{"formula": "slab of Ge(110) whose top-layer atoms are each capped with one H", "case": "etch step (*Ge)(*GeH)Ge(OH)2 + H2O(g) + NH3(g) → (*Ge)Ge(OH)3 + *GeH2 + NH3(g) (H2O breaking the Ge-Ge chain bond, with NH3 as the proton's relay; once the site has reacted with 1 H2O), simulation cell of 1.36 nm²", "xc": "HSE06-D3(BJ)//r²SCAN+rVV10", "remark": "its k-points omit Γ, so the gap may be too wide", "theoretical energy gap E_g of the thin slab with its surface states prior to the reaction [eV]": 2.38, "highest occupied level of the slab relative to the vacuum level before reaction [eV]": -5.19, "lowest unoccupied level of the slab relative to the vacuum level before reaction [eV]": -2.80, "theoretical E_g of the thin slab at the TS, surface states included [eV]": 1.93, "theoretical thin-slab E_gap incl. surface states after reaction and desorption of any volatile product [eV]": 2.10, "slab HOMO energy vs. vacuum after reaction, with any gas-phase product removed [eV]": -5.09}
{"formula": "pristine AlN(11-20)", "case": "reaction B(C2H5)3(g) → B(C2H5)2* + C2H5* (dissociative adsorption; B(C2H5)2 goes to the N atom and C2H5 to the Al atom) at two bonded surface atoms (bare Al and bare N), in-plane supercell area of 1.07 nm²", "xc": "transition-state theory on rev-vdW-DF2//r²SCAN+rVV10", "remark": "r2SCAN+rVV10 missed its lab check on barriers", "log10(k_f/s⁻¹) at 1100 °C starting from the adsorbed pre-reaction complex": 11.4, "log10(k_f/s⁻¹) at 1350 °C starting from the adsorbed pre-reaction complex": 11.7, "log10(k_f/s⁻¹) at 1600 °C starting from the adsorbed pre-reaction complex": 11.9}
{"formula": "(101)-oriented alpha-cristobalite SiO2 with a silanol number of 4.9 OH/nm2 (all single silanols)", "case": "reaction Zr-O-H* + TiCl4 → Zr-O-TiCl3* + HCl (next cycle's ligand exchange; following O-H* + ZrCl4 → O-ZrCl3* + HCl and then O-ZrCl3* + H2O → O-ZrCl2(OH)* + HCl and then O-ZrCl2(OH)* + H2O → O-ZrCl(OH)2* + HCl and then O-ZrCl(OH)2* + H2O → O-Zr(OH)3* + HCl; the grafted Zr is bonded to one O and one OH of the surface), in-plane supercell area of 1.63 nm²", "xc": "r²SCAN+rVV10", "remark": "not checked against measurements; other bonds change too", "overall reaction energy ΔE (isolated reactants → isolated products) [eV]": -0.29, "reaction energy from isolated reactants to adsorbed products (before desorption) [eV]": -0.59, "desorption energy E_des of the gaseous product [eV]": 0.29}
{"formula": "4H-carborundum", "sg": "P63mc", "case": "substitutional rhenium impurity at the silicon site (ReSi), 4H polytype, charge 0, spin 1/2, on the hexagonal site of Si, about Cs symmetry, nucleus: Si with 4 C at 1.88 to 1.90 Å, 3.12 Å from the atom with the most spin, mean of 2 alike", "xc": "hybrid DFT (HSE06)", "remark": "a mean over unlike nuclei or directions; the isotropic part lacks core polarization", "isotropic HFCC of ²⁹Si [MHz]": -10.4, "anisotropic HF interaction constant b for ²⁹Si (defined by A∥ = a + 2b) [MHz]": -1.33}